Computed values

With r²SCAN+rVV10, we obtain for Ge₃Te₂Se in P3m1, No. 156 a bulk/shear modulus ratio of 1.44, a longitudinal wave speed cL of 3.57 km s⁻¹, a transverse elastic wave velocity vt of 2.15 km s⁻¹, a Debye velocity of 2.37 km s⁻¹, a Debye characteristic temperature of 240 K and a κ_min of 0.50 W/mK. Calculations on ZnTiMo(PO₄)₃ in R3c, No. 161 with r²SCAN+U yield a bulk/shear modulus ratio of 3.16, a longitudinal wave speed cL of 7.31 km s⁻¹, a transverse elastic wave velocity vt of 3.45 km s⁻¹, a Debye velocity of 3.88 km s⁻¹, a Debye characteristic temperature of 497 K and a κ_min of 1.5 W/mK.